Calculated properties

N-decorated O vacancy near the interface of amorphous HfO2 on amorphous InGa3Zn2O8, d_int = 1.0 Å (in a-HfO2, from interface #1) by HSE06 (remark: one site in one model; the defect moves or rebonds away from this site) -> Q(N) from IAO analysis, charge state +4 0.12 e